Simulation summary

When an O atom (bonded to 1 In and 3 Zn; 3.08 Å from the defect) at an O vacancy (charge +2; the missing O was bonded to 1 In and 3 Zn; nearest metals Zn at 1.9 Å, In at 2.1 Å, Zn at 2.2 Å, Zn at 3.1 Å and Zn at 3.2 Å) in indium zinc oxide (amorphous, 1 In per 1 Zn) is calculated with r2SCAN (remark: such values missed their lab check; a learned potential made the glass; the sign means little, as η is near 1), the quadrupole coupling C_Q of ¹⁷O is 1.15 MHz and the field-gradient asymmetry η is 0.95.

When the aqueous cleavage of the Si-O bond of SiF3-OAs(OH)2 (a cluster model of arsenic-doped oxide) by water (helped by H3PO4) (explicit solvation by 3 further H2O, 1 mol dm⁻³ etchant, by an associative mechanism) is calculated with ωB97M-V/C-PCM//B3LYP-D4 (remark: this method missed its lab check; the change with temperature is unreliable), the log10 of the Eyring rate per bond in s⁻¹ (80 °C, 1 mol/L of etchant) is 3.7 and the log10 of the Eyring rate per bond in s⁻¹ (160 °C, 1 mol/L of etchant) is 3.2.

We ran ωB97M-V with measured sublimation enthalpies and rev-vdW-DF2's formation energy of the solid on the reaction CoCp(CO)2(g) + 2 Al(C2H5)3(g) → CoAl(s) + Al(C2H5)2Cp(g) + 2 C2H4(g) + 2 C2H6(g) + 2 CO(g) (remark: this method missed its lab check) and found that its reaction enthalpy at 298 K is -1.34 eV.

We ran LAK on r²SCAN geometries on a Zn atom (bonded to 4 O at 1.92 to 2.03 Å) in amorphous InGaZnO4 with a low mass density of 5.53 g cm⁻³ (quenched structure 3, no defects) (remark: such values missed their lab check; a learned potential made the glass; the sign means little, as η is near 1) and found that its quadrupole coupling C_Q of ⁶⁷Zn is -15.0 MHz.

We ran ωB97X-D3(BJ) on gaseous Ag(CO)⁻ (singlet, in loosely held pieces, anion of: carbonylsilver) and found that its Hirshfeld charge on the Ag atom is -0.89 e.

When an excess nitrogen atom in a-TaN (average over structural realizations) is calculated with r²SCAN on a learned potential's geometries (remark: a learned potential made the glass; too high, as those sites weren't relaxed in DFT), the median energy of its other sites above the most stable is 3.55 eV.

We ran r2SCAN on a free-standing 1.11 nm thick (0001) film of MoP [P-6m2] (7 atomic layers, both faces Mo-terminated, with 5.5 F atoms/nm² adsorbed in an ordered layer on the top face, 300 K, current along [11-20]) (remark: not checked against measurements; magnetic here, unlike the bulk, perhaps spuriously; functionals differ widely on its moments) and found that its ballistic conductance per width is 6.51 G₀/nm, its ballistic conductance per cross-sectional area is 0.453 ×10¹⁵ S/m², its ratio to the bulk's ballistic conductance per area is 0.756, its ratio to the bulk's conductivity (at the same constant relaxation time) is 0.328, its share of the ballistic conductance in the majority spin channel is 52 % and its ratio to the clean film's ballistic conductance (along the same crystal direction) is 0.803.

When interstitial H at the Σ5 (310)[001] symmetric tilt grain boundary in CsCl-type RhAl (one solute atom per 0.84 nm²) is calculated with PBEsol (remark: not checked against measurements), the Rice-Wang change in the work of separation per solute atom (negative if embrittling) (solute left where the cleavage finds it) is -0.22 eV.